Crystal, System, Theory, WBI(Hf–O_leaving), Leaving-oxygen IAO charge [e]
transition state in the aqueous cleavage of the Hf-O bond of Hf(OH)3-OY(OH)2(H2O) (a cluster model of doped or mixed HfO2) by water, "3 further explicit waters, in pure water, hydrolysis; at this point: Hf-O breaks", ωB97M-V/SMD//B3LYP-D4, 0.14, -0.66